amorphous InGaZnO4 (cooled at 3 K/ps), O atom (of a hydroxyl; neighbours In at 2.12 Å (which has 6 O), In at 2.14 Å (6 O); H at 0.980 Å; 0.98 Å from the defect) at interstitial H (charge +1; as a hydroxyl; nearest metals Ga at 2.5 Å, Ga at 2.5 Å, In at 2.7 Å, In at 2.7 Å and In at 3.0 Å), 1 eV broadening, energy scale calibrated to ZnO's measured peak by LAK with a full core hole on r²SCAN geometries (remark: not checked against measurements; a learned potential made the glass) → oxygen K-edge photoabsorption cross section at peak 1 of 2 1.15 Mb, σ_peak (O K-edge, 2nd of 2 peaks) 1.09 Mb